{"compound": "gas-phase dipolar dissociation e⁻ + AlCl2(NH3) → AlCl2⁻ + NH3⁺ + e⁻", "method": "r2SCAN-D4//ωB97X-D3(BJ)", "remark": "not checked against measurements", "thermochemical threshold energy at 0 K [eV]": 9.05}
{"compound": "amorphous ternary oxide containing indium and gallium in a mole ratio of 1 to 1", "system": "Ga atom (with a share of the trapped electrons; neighbours O at 1.88, 1.88 and 1.88 Å; nearest metal In at 2.97 Å; 1.67 Å from the defect) at an O vacancy (charge 0; the missing O was bonded to 2 In and 1 Ga; nearest metals Ga at 1.7 Å, In at 1.9 Å, In at 2.0 Å, Ga at 3.7 Å and In at 3.7 Å)", "method": "HSE06 on r2SCAN geometries", "remark": "such values missed their lab check; a learned potential made the glass; the structure isn't a minimum in HSE06", "quadrupole coupling C_Q of ⁷¹Ga [MHz]": 13.0, "field-gradient asymmetry η": 0.54}
{"compound": "organosilicate glass (SiCOH) with CH2 as a quarter of its bridges (modelled as Si32C16O48H32)", "system": "reaction Si-O + HCl → Si-Cl + H-O of one molecule with one Si-O bond, at one 1.63 Å bond picked for a low transition state, with the attacked Si bonded to 2 O and 2 C, and the leaving O to 2 Si at an angle of 134° to the bond, at the transition state", "method": "r2SCAN+rVV10", "remark": "the glass is a bond-switching model; the attacked bond doesn't fully break", "imaginary wavenumber with the rest of the glass held still [cm-1]": 146, "distance from the attacked Si to the leaving O [Å]": 1.83, "distance from the attacked Si to the molecule's Cl [Å]": 2.52, "distance from the molecule's Cl to the transferred H [Å]": 2.85, "distance from the leaving O to the transferred H [Å]": 0.97}
{"compound": "(110)-oriented CoAl with Al(CH3CH(CH2)CH3)2Cp adsorbed on its Al/Co-terminated surface", "method": "RPBE//rev-vdW-DF2", "remark": "the same calculation in rev-vdW-DF2 missed its lab check", "formation energy (against Al(CH3CH(CH2)CH3)2Cp(g)) [eV]": -0.39, "formation energy (against Al(s), CH4(g) and H2(g)) [eV]": 12.47}
{"compound": "ScNi", "space_group": "Pm-3m", "system": "r2SCAN structure", "method": "LAK", "ballistic conductance per area (across the (001) plane) [×10¹⁵ S/m²]": 0.920, "ballistic conductance per area (across the (110) plane) [×10¹⁵ S/m²]": 1.05, "ballistic conductance per area (across the (111) plane) [×10¹⁵ S/m²]": 1.12}
{"compound": "amorphous In-Ga-Zn oxide (In:Ga:Zn = 3:1:2)", "system": "O atom (bonded to 3 In; 3.12 Å from the defect) at an O vacancy (charge 0; the missing O was bonded to 2 In and 1 Ga; nearest metals In at 1.7 Å, In at 1.9 Å, Ga at 2.3 Å, In at 3.3 Å and In at 3.7 Å)", "method": "HSE06 on r2SCAN geometries", "remark": "such values missed their lab check; a learned potential made the glass; it may ionize in a larger cell", "quadrupole coupling C_Q of ¹⁷O [MHz]": 6.55}
{"compound": "unmodified ruthenium (0001)", "system": "ordered monolayer of the thiol C11H24OS (R-SH → RS* + ½ H2, R = 11-hydroxyundecyl), packing density 4.54 molecules/nm², 2 per supercell", "method": "rev-vdW-DF2", "remark": "not checked against measurements", "reaction energy per molecule (from the uncoated surface and the gas, negative if favourable) [eV]": -3.11, "reaction energy per area (from the uncoated surface and the gas, negative if favourable) [eV/nm²]": -14.1, "work function of the uncoated surface [eV]": 5.34}
{"compound": "amorphous HfO2 surface with an OH density of 6.7 nm⁻²", "system": "tetrakis(dimethylamido)hafnium adsorbed on a full inhibitor layer of 3-hexyne (bound by hexyne + H* → C6H11*; 2.5 per nm²), in-plane cell area 1.19 nm²", "method": "optB88-vdW//r2SCAN+rVV10", "remark": "not checked against measurements; one patch of a glass that a learned potential made", "molecular adsorption energy (negative if bound) [eV]": -1.02}
{"compound": "monoclinic HfO2 (P21/c) with uncompensated O vacancies on 1.56% of O sites", "system": "constrained to polar-phase (001) (ε_biaxial = +2%), own most stable orientation, Hf32O63 per cell", "method": "r2SCAN+rVV10", "density [g/cm³]": 10.138, "effective polar phonon frequency [cm-1]": 349}
{"compound": "free-standing Hf0.5Zr0.5O2 slab (parent phase: antipolar orthorhombic Pbca, orientation: (100), cation layers: 6)", "system": "indices based on a 10.0 × 5.2 × 5.1 Å unit cell, layered Hf/Zr ordering, 1 adsorbed H2O per face, 27 Å² surface cell", "method": "r2SCAN+rVV10", "remark": "not checked against measurements", "mean bond length in cation layer 1 (counted from the surface, mean of both faces) [Å]": 2.106, "mean bond length in cation layer 2 (counted from the surface, mean of both faces) [Å]": 2.139, "mean bond length in cation layer 3 (counted from the surface, mean of both faces) [Å]": 2.142}
{"compound": "a bilayer of α-In2Se3 (fourfold side up) on α-In2Se3 (fourfold side down) sliding from AbBcA BaCcB to AbBcA CbAaC stacking", "system": "at +1% biaxial strain, sites lettered from the bottom, anions in capitals", "method": "rev-vdW-DF2", "remark": "not checked against measurements; sensitive to the choice of valence shells", "energy of a shear domain wall (Frenkel-Kontorova model) [eV/nm]": 0.693, "energy of a tensile domain wall (Frenkel-Kontorova model) [eV/nm]": 1.242, "width of a tensile domain wall (Frenkel-Kontorova model) [nm]": 5.55}
{"compound": "β-gallia", "space_group": "C2/m", "system": "Sc-for-Ga substitution, charge 0, on the Ga site with 6 O at 1.94 to 2.07 Å, atom: O with 3 Ga at 1.86 to 2.07 Å and 1 Sc at 2.13 Å, 2.1 Å from the defect", "method": "r2SCAN meta-GGA", "Bader charge of O (ground state) [e]": -1.33, "change in the Bader charge of O (from the perfect crystal) [e]": -0.02}
{"compound": "low-density a-InGaZnO4 (ρ = 5.24 g/cm³)", "system": "O atom (bonded to 2 In and 1 Ga; 3.28 Å from the defect) at interstitial H (charge +1; as a hydroxyl; nearest metals Zn at 2.4 Å, In at 2.6 Å, In at 2.9 Å, In at 3.1 Å and Ga at 3.2 Å)", "method": "r2SCAN meta-GGA", "remark": "not checked against measurements; a learned potential made the glass; without the cell's charged background, about 0.2 eV higher per unit of positive charge; with the core hole its sign may differ", "initial-state O 1s binding-energy shift (relative to its element's mean in the defect-free film) [eV]": 0.77, "initial-state O 1s binding-energy shift (relative to the same atom without the defect) [eV]": 0.20}
{"compound": "hydroxylated α-Al2O3(0001) with 15.3 bridging OH/nm²", "system": "reaction O-H* + W(NtBu)2(NMe2)2 → O-W(NtBu)2(NMe2)* + HNMe2 (first ligand exchange), in-plane supercell area 1.37 nm²", "method": "ωB97M-V//r2SCAN+rVV10", "remark": "r2SCAN+rVV10 missed its lab check on barriers; a lower path may exist; other bonds change too", "reverse barrier (from the adsorbed products) [eV]": 0.59}
{"compound": "the gas-phase reaction NH2CH2CH2NH2 → 2 CH2NH2", "method": "r2SCAN+rVV10//PBE0-D3(BJ)", "remark": "not checked against measurements", "reaction enthalpy at 298 K [kJ/mol]": 280.5}
{"compound": "thiophene adsorbed on bare CoSi2(111), ending in a Si-Co-Si trilayer", "system": "0.91 intact molecules per nm²", "method": "rev-vdW-DF2", "remark": "not checked against measurements", "adsorption energy (negative if bound) [eV]": -1.19}
{"compound": "Ir", "space_group": "Fm-3m", "system": "Y on Ir's site at the intrinsic stacking fault on (111)", "method": "r2SCAN meta-GGA", "remark": "this method missed its lab check", "change in the fault energy per 1% of sites (estimated for a dilute random solution) [mJ/m²]": -33.3}
{"compound": "Sb substituting for one Ti atom at a depth of 1.8 Å in Si-terminated C54 TiSi2(111)", "system": "off-site relaxation of Sb, indices for a cell with a < b < c", "method": "r2SCAN+rVV10 on rescaled rev-vdW-DF2 geometries", "remark": "the same calculation in rev-vdW-DF2 missed its lab check on pure metals; the clean surface is partly reconstructed", "substitution energy (Sb taken from gaseous SbH3 minus 3/2 H2, Ti returned to solid Ti) [eV]": 1.67, "segregation energy (from the like site 4.7 Å deep, negative if this site is favored) [eV]": -2.41}
{"compound": "gas-phase bond fission of CrO3 yielding CrO2 + O", "method": "ωB97M-V//ωB97X-D3(BJ)", "remark": "not checked against measurements; unsure, as CCSD(T) disagrees; the double hybrid and the other functionals disagree", "bond dissociation energy at 0 K [eV]": 3.91}
{"compound": "a-Si3N4 with an areal density of 4.3 per nm² for NH2 and 4.3 per nm² for NH", "system": "reaction [C2H3O2]* + Hf(MeCp)2Me(OMe) → Me* + [C2H3O2]Hf(MeCp)2(OMe) (Hf(MeCp)2Me(OMe) = methoxo(methyl)bis(methylcyclopentadienyl)hafnium) at a full inhibitor layer of acetic acid (bound by AcOH + NH2* → C2H3O2* + NH3; 4.3 per nm²), 1.16 nm² supercell, gas pressure 10 Pa", "method": "transition-state theory on optB88-vdW//r2SCAN+rVV10", "remark": "not checked against measurements; an unconfirmed saddle; its edge-sharing tetrahedra may be unusually reactive; one patch of a glass that a learned potential made; the slab has a lower form; with estimated vibrations", "log10 of the rate constant of the reaction from the adsorbed state in s⁻¹ (250 °C)": -18.4}
{"compound": "SiO2(101) (α-cristobalite, single SiOH: 4.9 nm⁻²)", "system": "C atom (in C11H24N3Zr; bonded to 3 H and N; one of 6 alike) of reacted ZrCp(NMe2)3 (turned into C11H24N3Zr (with H from the slab, on O)), adsorbate coverage of 0.61 per nm²", "method": "PBEsol ΔSCF on r2SCAN+rVV10 geometries", "remark": "its lab check passed, but had no case like this; other products may be lower", "core-level C 1s binding energy (from the vacuum level of the adsorbate-free surface, calibrated to one measured line) [eV]": 291.01}
{"compound": "amorphous 2:1:1 indium-gallium-zinc oxide", "system": "In atom (bonded to 4 O and 1 H; to 5 O without the defect; 2.21 Å from the defect) at an O vacancy holding one H (charge +1; as H on metal; the missing O was bonded to 1 In, 1 Ga and 1 Zn; nearest metals Ga at 1.8 Å, In at 2.3 Å, Zn at 2.6 Å, Ga at 3.3 Å and Zn at 3.5 Å)", "method": "LAK on r2SCAN geometries", "remark": "such values missed their lab check, which had only other elements; a learned potential made the glass", "quadrupole coupling C_Q of ¹¹⁵In [MHz]": 319}
{"compound": "the gas-phase dissociation Ge2H6 → GeH3 + GeH3", "method": "PBE0-D3(BJ)//ωB97X-D3(BJ)", "remark": "not checked against measurements", "bond dissociation energy at 0 K [eV]": 2.93}
{"compound": "Ti(OiPr)4 adsorbed on bare Mo(110)", "system": "coverage 0.65 per nm², intact", "method": "r2SCAN+rVV10", "deformation energy of the surface [eV]": 0.30, "deformation energy of the adsorbate [eV]": 1.54, "interaction energy of the deformed adsorbate and surface [eV]": -5.51, "nonlocal dispersion term of the adsorption energy [eV]": -1.40}